DFT results

The Te vacancy in tellurium pentoxide (space group P2_1, no. 4) was studied in DD-RSH-CAM (remark: further charges may be stable), where its (−1/−2) charge transition level above the VBM equals 3.24 eV and its (−1/−2) charge transition level below the CBM equals 1.03 eV. Within HSE06, the Cd vacancy in CdSnAsP (space group I2_12_12_1, no. 24) is found to have a (+1/0) charge transition level above the VBM of 0.36 eV, a (+1/0) charge transition level below the CBM of 0.38 eV, a (0/−2) charge transition level above the VBM of 0.37 eV and a (0/−2) charge transition level below the CBM of 0.38 eV. Si on Al's site next to Zr on Al's site in wurtzite AlN (space group P63mc) was studied in r2SCAN (remark: the host may rearrange around Si_Al–Zr_Al(-1)), where its (0/−1) charge transition level above the VBM equals 4.41 eV. Sb on Si's site in BaRh2Si9 (space group C2/c) (site 4e at 0 0.75 0.25) was studied in DD-RSH-CAM (remark: further charges may be stable), where its (+1/0) charge transition level above the VBM equals 0.17 eV and its (+1/0) charge transition level below the CBM equals 0.00 eV. A Mg-on-La substitution in La3AlO6 (space group Cmc2_1, no. 36) (at (0.19, 0.39, 0.04) on the 8b Wyckoff position) was studied in HSE06 (remark: further charges may be stable), where its (+1/−1) charge transition level above the VBM equals 1.48 eV and its (+1/−1) charge transition level below the CBM equals 4.32 eV. A Mg-on-Ga substitution in Ga2GeO5 (space group Cmcm, no. 63) was studied in r2SCAN with HSE06 band edges (remark: further charges may be stable), where its (0/−1) charge transition level above the VBM equals 1.39 eV and its (0/−1) charge transition level below the CBM equals 3.16 eV. Interstitial Si in coesite (SiO2) (space group C2/c) was studied in HSE06, where its (+4/+3) charge transition level above the VBM equals 1.77 eV, its (+4/+3) charge transition level below the CBM equals 5.93 eV, its (+3/+2) charge transition level above the VBM equals 1.79 eV, its (+3/+2) charge transition level below the CBM equals 5.92 eV, its (+2/+1) charge transition level above the VBM equals 3.54 eV and its (+2/+1) charge transition level below the CBM equals 4.16 eV. Within HSE06, a C antisite on the Al site in rhombohedral tetraaluminium tricarbide (space group R-3m, no. 166) (Wyckoff position 6c at (0, 0, 0.13)) is found to have a (+1/0) charge transition level above the VBM of 1.92 eV and a (+1/0) charge transition level below the CBM of 0.24 eV.